Simulation summary

Within ωB97X-D3(BJ), gaseous PdCpF⁻ (doublet, anion of: (cyclopentadienyl)fluoropalladium) is found to have a shortest Pd-C distance (center to ligand) of 2.187 Å, a longest Pd-C distance (center to ligand) of 2.942 Å, a Pd-F distance of 2.032 Å and a Cp-Pd-F angle of 155 degrees.
Within ωB97X-D3(BJ), gaseous PdCpF⁺ (doublet, cation of: (cyclopentadienyl)fluoropalladium) is found to have a shortest Pd-C distance (center to ligand) of 2.134 Å, a longest Pd-C distance (center to ligand) of 2.266 Å, a Pd-F distance of 1.871 Å and a Cp-Pd-F angle of 141 degrees.
Within ωB97X-D3(BJ), gaseous PdCpF (name: (cyclopentadienyl)fluoropalladium) (remark: a ground state's spin is unsure) is found to have a shortest Pd-C distance (center to ligand) of 2.248 Å, a longest Pd-C distance (center to ligand) of 2.331 Å, a Pd-F distance of 1.945 Å and a Cp-Pd-F angle of 159 degrees.
Within ωB97X-D3(BJ), gaseous Pd(CO)3⁺ (doublet, cation of: tricarbonylpalladium) is found to have a shortest Pd-C distance (center to ligand) of 2.065 Å, a longest Pd-C distance (center to ligand) of 2.103 Å, a smallest C-Pd-C angle of 97 degrees and a largest C-Pd-C angle of 166 degrees.